Computed values

r²SCAN run on Sn2K2O3 (100) surface [P42/nnm] finished: ionisation energy = 2.69 eV
r²SCAN run on Sr4GeS2 [I41/amd], (112) surface finished: ionisation energy = 2.64 eV
r²SCAN run on MgSrO2 (102) surface [Pnma] finished: ionisation energy = 3.62 eV
r²SCAN run on MgAl2GeN4 [I-42m], (102) surface finished: ionisation energy = 5.13 eV
r²SCAN run on chalcopyrite ZnSiAs2 (110) surface finished: ionisation energy = 5.37 eV
r2SCAN+U run on AlFeK2O4 (110) surface [C2221] finished: ionisation energy = 4.13 eV
r²SCAN run on CdSrB2O5 (100) surface [P21/c] finished: ionisation energy = 6.07 eV
r²SCAN run on perovskite ScYO3 (121) surface finished: ionisation energy = 6.41 eV
r2SCAN+rVV10 run on ordered KGa0.5Al0.5Te2 (110) surface [I-42m] finished: ionisation energy = 3.33 eV
r²SCAN run on GaScLa2O6 (211) surface [P21/c] finished: ionisation energy = 6.12 eV
r²SCAN run on MgZrO3 [R3c], (11-20) surface finished: ionisation energy = 6.87 eV
r²SCAN run on BaVO6P (10-2) surface [P21/c] finished: ionisation energy = 6.90 eV